We ran r2SCAN meta-GGA on orthorhombic La₂CuSn₆ in Amm2 (+1% (001) biaxial strain) and found that its distance from Cu to its farthest first-shell neighbor is 2.641 Å and its out-of-plane strain ε⊥ for the (001) orientation is -0.543 %.
We ran HSE06 hybrid DFT on orthorhombic Cu₂TiSe₂Te in Imm2 and found that its distance from Cu to its farthest first-shell neighbor is 2.650 Å.